Calculated properties

We ran r2SCAN on AlNiGd [P-62m] and found that its enthalpy of formation is -0.55 eV/atom. When Y2CaS3 [Immm] is calculated with r2SCAN, the enthalpy of formation is -2.31 eV/atom. We ran r2SCAN on Ti2Cr3Si4 [P21/c] and found that its enthalpy of formation is -0.50 eV/atom. When Ba2Mg2Ag [C2/c] is calculated with r2SCAN, the enthalpy of formation is -0.10 eV/atom. When CeLi2KI6 [R3] is calculated with r2SCAN+U, the enthalpy of formation is -1.56 eV/atom. We ran r2SCAN on Sn2Ag6Mg [P42/mnm] and found that its enthalpy of formation is -0.01 eV/atom. We ran r2SCAN on Sc4SiTe2Se [P2/m] and found that its enthalpy of formation is -1.37 eV/atom. We ran r2SCAN on Ti3VRh2 [Cmmm] and found that its enthalpy of formation is -0.62 eV/atom. When TbFe4Al8 [I4/mmm] is calculated with r2SCAN, the enthalpy of formation is -0.38 eV/atom. We ran r2SCAN on FeMn3As2 [Ibam] and found that its enthalpy of formation is -0.34 eV/atom. We ran r2SCAN+rVV10 on fcc Kr [Fm-3m] and found that its enthalpy of formation is -0.14 eV/atom. When SnAgLiCl6 [P-31c] is calculated with r2SCAN, the enthalpy of formation is -1.25 eV/atom. When Zn2Ag10Sr [Fmmm] is calculated with r2SCAN, the enthalpy of formation is -0.10 eV/atom. We ran r2SCAN on MnNi3 [R-3m] and found that its enthalpy of formation is -0.18 eV/atom. We ran r2SCAN+rVV10 on OsNaH2Cl8 [C2/m] and found that its enthalpy of formation is -0.91 eV/atom. When C16H12N2O2 [P21/c] is calculated with r2SCAN+rVV10, the enthalpy of formation is -0.11 eV/atom. We ran r2SCAN on Ti2RhGe2 [P4/mbm] and found that its enthalpy of formation is -0.72 eV/atom. We ran r2SCAN+U+rVV10 on RbLiVCl6 [P312] and found that its enthalpy of formation is -1.64 eV/atom. We ran r2SCAN+rVV10 on AgCuBa2Sb2 [P-6m2] and found that its enthalpy of formation is -0.86 eV/atom. We ran r2SCAN on Al2Si2O7 [C2/m] and found that its enthalpy of formation is -3.08 eV/atom. Experimentally, Al2Si2O7 (metakaolinite) has a formation enthalpy of -792.7 kcal/mol, or -3.125 eV/atom (298 K). When Ni8Co [I4/mmm] is calculated with r2SCAN, the enthalpy of formation is 0.09 eV/atom. When Ti2Er2O5S2 [I4/mmm] is calculated with r2SCAN, the enthalpy of formation is -3.21 eV/atom. When C2H4BrN3 [P21/c] is calculated with r2SCAN+rVV10, the enthalpy of formation is -0.15 eV/atom. We ran r2SCAN on U3Co2Si7 [Cmmm] and found that its enthalpy of formation is -0.51 eV/atom. When Ni2NdAs2 [I4/mmm] is calculated with r2SCAN, the enthalpy of formation is -0.86 eV/atom. We ran r2SCAN on FeCrB [P-62m] and found that its enthalpy of formation is -0.15 eV/atom. When Y3Co7Ga2 [R-3m] is calculated with r2SCAN, the enthalpy of formation is -0.22 eV/atom. We ran r2SCAN+rVV10 on ordered HfTe1.5S0.5 [C2/m] and found that its enthalpy of formation is -1.16 eV/atom. We ran r2SCAN+rVV10 on MgTl4Cl6 [R-3c] and found that its enthalpy of formation is -1.49 eV/atom. We ran r2SCAN+rVV10 on Pa2RbS5 [Immm] and found that its enthalpy of formation is -1.86 eV/atom. We ran r2SCAN+U on PuCuCs2Br6 [C2/m] and found that its enthalpy of formation is -1.72 eV/atom. When AlSrNaH6 [F-43m] is calculated with r2SCAN, the enthalpy of formation is -0.39 eV/atom.